Computed values

compound & space group & system & method & result \\
\hline
cristobalite-like germanium diselenide & #122 & germanium-site gallium (GaGe) & r2SCAN+rVV10 with HSE06 band edges & unpaired electrons (charge +1) 0.00; unpaired electrons (charge 0) 1; unpaired electrons (charge -1) 0.00 \\
BaZn₂(001) slab & #15 & top layer Zn, then Ba & r2SCAN & tensile surface stress averaged over directions 0.8 N/m \\